Computed values

PBEsol on HSE06 geometries run on MgO in Fm-3m, interstitial O, charge -1, spin 1/2, about D3d symmetry, nucleus: Mg with 6 O at 1.85 to 2.25 Å, 1.85 Å from the atom with the most spin, mean of 6 alike (remark: this charge is never the stable one; the isotropic part lacks core polarization) finished: isotropic part of the ²⁵Mg hyperfine tensor = 2.88 MHz, ²⁵Mg axial hyperfine parameter b (A∥ = a + 2b) = -0.22 MHz
PBEsol on HSE06 geometries run on α-quartz SiO2 in P3221, B on Si's site next to Mg on Si's site, charge 0, spin 1/2, about C1 symmetry, nucleus: Mg with 4 O at 1.82 to 2.25 Å, part of the defect, 2.12 Å from the atom with the most spin (remark: the isotropic part lacks core polarization) finished: isotropic part of the ²⁵Mg hyperfine tensor = 2.00 MHz, ²⁵Mg axial hyperfine parameter b (A∥ = a + 2b) = -0.24 MHz